DFT results

| compound | space group | case | method | average volume per atom [Å3/atom] |
|---|---|---|---|---|
| Sc2S3 | Fddd | -1.2% biaxial strain in the (001) plane | HSE06 | 20.9 |